Simulation summary

Ba2LaRuO6 (P-1) | HSE06 | calculated band gap: 2.21 eV
IrGa4Al (I4/mcm), under biaxial strain of -3.6% in the (001) plane, other dimensions fixed | r2SCAN (remark: doubtful: the average over energy may be far from the value at the Fermi level itself, and can even change the other way) | density of states within about 0.4 eV of the Fermi level: 0.346 states/eV per atom